DFT results

[r2SCAN+rVV10 with HSE06 band edges] tetragonal AgGaSe4Si (I-4), antisite Ga on the Si sublattice, growth conditions most conducive to defect formation (remark: further charges may be stable): formation energy with the Fermi level at midgap = -0.17 eV
[r2SCAN+rVV10 with HSE06 band edges] rhombohedral ordered Ga0.5Al0.5Sb (R3m), Si-on-Al substitution, growth conditions most conducive to defect formation: formation energy with the Fermi level at midgap = 0.69 eV
[hybrid DFT (HSE06)] bixbyite O3Sc2, O-vacancy-assisted migration of O-site N, charge state +1 (remark: this method missed its lab check): three-dimensional diffusion barrier = 1.49 eV
[r2SCAN+rVV10] triclinic C16H20Cl2FeMnN6O2(10-1) (P-1), terminated by 3 H, with H beneath, from the bulk band edges: IP = 4.3 eV